DFT results

compound & space group & theory & formation energy [eV per atom] \\
\hline
Ge3 Si3 V1 W2 & Cm & PBE & -0.16 \\